Simulation summary

Compound  System  Functional  Remark  Electronic energy of the reactant complex relative to the separated reactants [kJ/mol]  Electronic energy of the first transition state relative to the separated reactants (Si-O forms) [kJ/mol]  Electronic energy of the first intermediate relative to the separated reactants (adduct) [kJ/mol]  Electronic energy of the second transition state relative to the separated reactants (2 H transfers) [kJ/mol]  Electronic energy of the second intermediate relative to the separated reactants (adduct) [kJ/mol]  Electronic energy of the third intermediate relative to the separated reactants (adduct) [kJ/mol]
aqueous cleavage of the Si-O bond of Si(OPO(OH)2)(OSiH3)2-OSiH3 (a cluster model of SiO2) by water (helped by H3PO4)  associative pathway, 3 additional explicit waters, etchant concentration 1 mol/L  ωB97M-V/SMD//B3LYP-D4  this method missed its lab check  -70.2  -41.8  -44.4  -23.3  -36.6  -33.0